DFT results

crystal & symmetry & case & functional & result \\
\hline
(11-20)-oriented AlN4Sc3 surface & #166 & film 6.2 angstroms in thickness & HSE06 hybrid DFT & computed min. direct gap 2.481 eV \\
PRuSc & #189 & neutral P(Ru) defect, 27-atom simulation cell & DFT (PBEsol) & DOS within ~0.4 eV of EF 0.381 states/eV per atom \\